DFT results

| compound | space group | system | functional | result | lab value |
|---|---|---|---|---|---|
| TaCo2B2 | I4/mmm | (103) surface, no spin | r²SCAN | specific surface energy 3.18 J/m^2 | - |
| rhombohedral TaBe3 | R-3m, No. 166 | - | r²SCAN | volumetric mass density 8.32 g cm⁻³; energy relative to competing phases -47 meV per atom; cohesive energy (E_coh) 5.10 eV per atom; electronic DOS g(EF) 0.25 per eV per atom | density = 8.345 g/cm³ (X-ray density) |
| rhombohedral ZnPtF6 | R-3, No. 148 | - | r²SCAN | bulk modulus B 42 GPa | - |
| tetragonal Mn2Ni5Ge | P4/mmm, No. 123 | - | r²SCAN | bulk modulus B 173 GPa | - |
| tetragonal PbTiO3 | P4mm | - | G0W0@r²SCAN | electron complexity factor (G0W0) 3.7; electron effective mass m* from single-shot GW along the axis of smallest mass 0.74 m_0; G0W0 electron effective mass along the heaviest direction 22.49 m_0; assured n-type complexity factor calculated with G0W0 3.7; assured electron density-of-states effective mass (G0W0) 2.59 m_0 | - |
| GeS2 | P63mc | - | an optimally tuned hybrid (PBE-based) | tuned fraction of short-range exact exchange 20.1 %; spread of the WF selected for tuning 2.37 Å² | - |
| cubic Fe2MoAl | Fm-3m, No. 225 | gap: HSE06, wavelength: 248, period: 100, width: 30, height: 300 | r²SCAN, with independent particles | 248 nm refractive index (RI) of the film 1.57; extinction coefficient k of the film at 248 nm 2.53 | - |
| Bi4O4Se3 | Amm2 | - | r²SCAN | formation enthalpy -0.90 eV per atom | - |
| CuGa3P2Se2 | P-4m2 | - | r²SCAN, without spin-orbit coupling, over all directions | conduction-band effective mass 0.14 m_0 | - |
| tetragonal SmMnSi | P4/nmm, No. 129 | - | r²SCAN+rVV10 | formation enthalpy -0.63 eV per atom | - |
| Sc2SbS | Pnma | (210) surface | r²SCAN | specific surface energy 0.97 J/m^2 | - |
| orthorhombic RbAg3Al2 | Cmcm, No. 63 | - | r²SCAN with the coupling to phonons | electronic specific heat coefficient γ calculated with r2SCAN 4.31 mJ/(mol K²) | - |